{"formula": "GaHgCsF6", "sg": "#149", "case": "sheared by +1.5% between the [11-20] and [1-100] axes", "xc": "r2SCAN", "remark": "doubtful: two programs disagree under PBEsol", "hole effective mass mh* harmonically averaged over directions [m0]": 8.952}
{"formula": "Ga2Al4FeSc2", "sg": "#139", "xc": "HSEsol", "D(E) averaged from about 0.2 eV below to about 0.2 eV above EF [states/eV per atom]": 0.325, "VRH shear modulus G [GPa]": 57.26, "VRH-averaged elastic modulus E [GPa]": 144.3, "stiffness matrix element C11 [GPa]": 183.6, "stiffness matrix element C12 [GPa]": 62.50, "stiffness matrix element C13 [GPa]": 52.15}
{"formula": "Mn2Fe2CoNi3", "sg": "Fmmm", "xc": "PET-OMat-S (machine-learned potential)", "remark": "doubtful: the cells may differ in a second way, such as a distortion that only some of them made, so their differences needn't come from the stated change", "VRH shear modulus G [GPa]": 83.06, "VRH-averaged elastic modulus E [GPa]": 203.8, "frequency of the highest optical mode at Γ in the computed cell [cm^-1]": 312.8}
{"formula": "Al2In3Sb3As2", "sg": "#8", "xc": "r2SCAN", "D_calc [g/cc]": 5.085, "mean distance to the closest neighbouring atom [Å]": 2.589, "unit-cell edge length a [Å]": 14.57, "length of lattice vector b [Å]": 4.391, "c-axis lattice parameter [Å]": 10.70, "conventional unit cell angle β [deg]": 119.4}
{"formula": "MnSmBa2S5", "sg": "#36", "xc": "PBE", "V/N [Å3/atom]": 27.1}
{"formula": "Al3Co4Ti", "sg": "#139", "case": "pressure: 9 GPa", "xc": "PET-OMat-S (machine-learned potential)", "V/N [Å3/atom]": 11.4}
{"formula": "Al2Bi2BaO7", "sg": "#155", "case": "uniaxially strained by -1% along [0001]", "xc": "PBEsol", "energy difference ΔE with respect to the unstrained lattice [meV atom⁻¹]": 0.511, "longitudinal stress in uniaxial tension (+) or compression (−) [GPa]": -0.722}
{"formula": "ordered Hf0.5Zr0.5S2", "sg": "#164", "xc": "rVV10", "hole effective mass mh* harmonically averaged over directions [m0]": 0.706}